Computed values

formula  space group  case  method  remark  calculated band gap [eV]
KLiNb<sub>2</sub>O<sub>6</sub>  R3  -  WC  -  4.0
PdAgF<sub>4</sub>(001) surface  P2<sub>1</sub>/c  11.2 Å thick layer  r2SCAN  -  0.3
Sn<sub>2</sub>GeSe<sub>3</sub>(11-20) surface  P3m1  4.1 Å thick layer  PBEsol  -  1.1
cupric molybdate-III(010) surface  -  9.7 Å thick layer  HSE06  not the ground state  3.0